Simulation summary

crystal, case, theory, remark, result
beta-Si3N4, "vacancy-H pair (v_N–H_i), charge +2, on the N site with 3 Si at 1.73 Å, atom: N with 3 Si at 1.66 to 1.77 Å, 2.8 Å from the defect", r²SCAN, -, N Bader charge q (ground state) -2.29 e; Δq_Bader(N) relative to the pristine bulk 0.02 e
amorphous SiO2 with 4.1 OH per nm², "N atom (in C9H24HfN3; bonded to 2 C and Hf; accepting an H bond from O) of the adsorbed product of the step O-H* + Hf(NEtMe)4 → O-Hf(NEtMe)3* + HNEtMe, coverage 0.69 per nm²", r2SCAN on r2SCAN+rVV10 geometries, "one small patch, and a learned potential made the glass; the surface is metastable, as it has a lower form; the product may have lower forms", ground-state QTAIM charge of N -1.30 e; Bader charge of N with the core hole (hole charge included) -1.21 e; Bader electron gain ΔN of the adsorbate in response to core ionization (overestimates the transferred charge) 0.14
AlN, "Sr substituting for Al, charge -1, atom: N with 3 Al at 1.82 Å and 1 Sr at 2.30 Å, 2.3 Å from the defect", r²SCAN, -, N Bader charge q (ground state) -2.31 e; Δq_Bader(N) relative to the pristine bulk 0.09 e